Calculated properties

Ta3O7F(010) slab (#65), 16.0 Å slab by r²SCAN+D3(BJ) => CBM depth below vacuum 3.03 eV
Pt3B2 (R-3c), (10-10) surface, 5.1 Å film by r²SCAN+SOC => E_vac − EF 4.94 eV
InSbSSe2 (#156), free-standing 2D crystal, 2 ML by r²SCAN+D3(BJ) => cleavage energy Ecl 0.36 J m-2
Ga2GeSe (#122) by PET-OMAD-S (machine-learned potential) => lowest zone-center optical phonon frequency (negative if imaginary) 62.26 1/cm